Calculations on a neutral nitrogen interstitial in GeMn$_{4}$S$_{8}$ (R$\bar{3}$m) (26-atom supercell) with HSE06 yield a net spin magnetisation per cell of 27.02 μB and a largest single-site spin moment (m$_{max}$) of 4.147 μB. Calculations on Lu substituting for Ba (site 3 of 3) in Ba4Ta2O9 (P63/m) (1 in 8) with r2SCAN+D3(BJ) yield a net spin magnetisation per cell of 1 μB and a largest single-site spin moment (m$_{max}$) of 0.225 μB. Calculations on zirconium at the molybdenum position in SrMoO$_{4}$ (strontium molybdate) (C2/c) (on 1 of 4 sublattice sites) with PBEsol+SOC yield a net spin magnetisation per cell of 1.999 μB, a largest single-site spin moment (m$_{max}$) of 0.540 μB and a maximum absolute local orbital moment of 0.002 μB. Calculations on a neutral calcium monovacancy in CaCoH$_{6}$Na (F$\bar{4}$3m) (36-atom supercell) with PBEsol yield a net spin magnetisation per cell of 2 μB and a largest single-site spin moment (m$_{max}$) of 0.474 μB.